- dissociation step *Ru(CH3)(CO) → *Ru(CH3) + *CO on the (0001) facet of Ru: rev-vdW-DF2 Ru-C bond length in the transition state (breaking bond) 2.96 Å, imaginary frequency of the transition state (magnitude, rigid slab) 71 cm-1, Bader charge on the adsorbate in the transition state (net) -0.29 e, ZPE(TS) − ZPE(reactant state) -0.02 eV